DFT results

DFT-PBEsol predicts that In2Ga3P4As in Imm2 has an electron band mass of 0.07 m0.